DFT results

formula & space group & case & theory & remark & result \\
\hline
YPd2Al3 & P6/mmm, #191 & - & PBEsol & - & density of states within about 0.4 eV of the Fermi level 0.412 states/eV per atom \\
TaPt2 & I4/mmm, #139 & (110) surface plane, thickness t = 9.5 Å & r2SCAN+SOC & doubtful: it includes the strain energy of another functional's geometry & surface energy 1.94 J/m2 \\
Hf2SnS5Se & - & neutral hafnium vacancy (next to 6 S) in a sheet, supercell size: 27 atoms & r2SCAN & doubtful & ionization energy 6.46 eV \\
LaPtInGa2 & P4/nmm, #129 & neutral platinum vacancy, supercell size: 30 atoms & r2SCAN & - & density of states within about 0.4 eV of the Fermi level 0.404 states/eV per atom \\